## tetragonal ScZrSe (101) surface (space group P4/nmm), 10.4 Å thin film
WC results
work function Φ: 2.87 eV

## hexagonal YIrBi (10-10) surface (space group P-62m), 6.6 Å thin film
MS0 results
work function Φ: 3.15 eV

## Ta4PtNi (space group P4/mcc), (101) surface, 3.9 Å film
BEEF-vdW results
work function Φ: 4.55 eV

## InSnBi (space group I4mm), (100) surface, 5.4 Å film
PBEsol results
work function Φ: 3.84 eV

## CuO2Br (space group R-3m), (11-20) surface, 6.3 Å film
HSE06 results
remark: doubtful
work function Φ: 6.30 eV

## NbWMo2C2 (space group P21), (001) surface, 12.1 Å film
SOGGA results
work function Φ: 3.90 eV

## hexagonal ZrNi2Si (10-10) surface (space group P6_3/mmc), 3.4 Å thin film
HSE06 results
work function Φ: 3.40 eV

## Cr4Fe (space group C2/m), (100) surface, 11.5 Å film
PBEsol results
work function Φ: 4.38 eV

## TbRh2Ge2 (space group I4/mmm), (100) surface, 8.2 Å film
PBEsol+SOC results
work function Φ: 4.16 eV

## tetragonal MoAl (100) surface (space group P4/nmm), 6.4 Å thin film
HSE06 results
work function Φ: 3.87 eV

## tetragonal Ti5Mn4Cu (110) surface (space group P4/mmm), 8.4 Å thin film
WC results
remark: doubtful
work function Φ: 3.83 eV

## trigonal Pd2Ag7 (0001) surface (space group P-31m), 13.9 Å thin film
PBEsol results
work function Φ: 4.54 eV

## tetragonal CaAu2Si2 (100) surface (space group I4/mmm), 12.9 Å thin film
TM results
work function Φ: 4.28 eV

## C54 TiGe2 (space group Fddd), (001) surface, 10.9 Å film
LDA results
work function Φ: 4.32 eV

## monoclinic Mn2Fe3Ni2 (100) surface (space group C2/m), 9.9 Å thin film
PBEsol results
remark: not the ground state; doubtful
work function Φ: 4.60 eV

## tetragonal AuAg4Zn4 (110) surface (space group I4/mmm), 6.2 Å thin film
r2SCAN results
remark: doubtful
work function Φ: 4.32 eV

## tetragonal U2N2Te (101) surface (space group I4/mmm), 3.7 Å thin film
PBEsol+SOC results
work function Φ: 2.56 eV

## tetragonal Y5Ru4Ni (101) surface (space group P4/mmm), 9.9 Å thin film
MVS results
work function Φ: 3.21 eV

## hexagonal Mg2Si (magnesium silicide) (space group P-62m), (10-10) slab, 6.1 Å thin film
PBEsol results
work function Φ: 3.97 eV

## NiCu2Al (space group I4/mmm), (100) surface, 7.0 Å film
AM05 results
work function Φ: 4.24 eV

## Rh3Ga (space group Pm-3m), (111) surface, 10.9 Å film
PBEsol results
work function Φ: 5.00 eV

## hexagonal HfAu2Al (10-10) surface (space group P6_3/mmc), 7.6 Å thin film
BEEF-vdW results
work function Φ: 4.52 eV

## tetragonal CoNi5 (110) surface (space group P4/mmm), 6.9 Å thin film
LDA results
work function Φ: 5.22 eV

## Pd3AuSn, (001) film, about 9 Å thick (on the ordered crystal's own axes)
HISS results
work function Φ: 4.95 eV

## hexagonal RhCo3 (0001) surface (space group P6_3/mmc), 6.1 Å thin film
HSE06 results
remark: doubtful: the cells may be in different spin or electronic states, so their differences needn't come from the stated change
work function Φ: 4.54 eV

## CaBe2Ge2-type ThCo2P2 (100) surface, 8.0 Å thin film
r2SCAN results
remark: doubtful
work function Φ: 3.90 eV

## tetragonal CaRhP (110) surface (space group I4_1md), 10.2 Å thin film
MVS results
work function Φ: 3.65 eV

## rhombohedral Mg2Sc2Ag3 (0001) surface (space group R-3m), 7.1 Å thin film
r²SCAN+SOC results
remark: doubtful
work function Φ: 3.72 eV

## hexagonal Ca3PdAl3Ge2 (10-10) surface (space group P-62m), 18.0 Å thin film
r²SCAN+SOC results
work function Φ: 2.99 eV

## rock-salt ScSe (space group Fm-3m), (110) surface, 9.5 Å film
HISS results
work function Φ: 3.02 eV

## tetragonal SrY4In5 (101) surface (space group P4/mmm), 11.1 Å thin film
r2SCAN results
work function Φ: 3.34 eV

## monoclinic PtAu3In2 (100) surface (space group C2/m), 12.7 Å thin film
HSE06 results
work function Φ: 4.48 eV